First-principles data

carbon on the silicon site near the interface of nitrided SiO$_{2}$ on 4H-SiC(11$\bar{2}$0), 4H-SiC region, 3.7 Å from interface no. 1, 4 C in the site's first coordination shell by HSE (remark: one site in one model) => total spin magnetization in charge state -2 0.00 μ_B, nearest-neighbor distance of the C atom, to C, charge state -2 1.584 Å, intrinsic atomic orbital (IAO) partial charge of C in charge state -2 -0.26 e